First-principles data

compound & system & method & remark & gallium 2p3/2 core-electron binding energy shift (ΔCEBE) from the same level in the substrate [eV] \\
\hline
bare non-crystalline InGaZnO4 & surface Ga atom (bonded to 3 O, and to Cl of the adsorbate; 1.1 Å below the adsorbate-free surface's top heavy atom) beside reacted Si2Cl6 (split into Cl5Si2 (on O and Zn) and Cl (on Ga)), θ = 0.86 nm⁻² & PBEsol ΔSCF on r2SCAN+rVV10 geometries & its lab check passed, but had no case like this; one small patch, and a learned potential made the glass; other products may be lower & 0.72 \\